First-principles data

Crystal  Symmetry  Theory  Computed energy gap [eV]
tetragonal ordered Sc0.5In0.5N  P-4m2  sX-LDA  1.88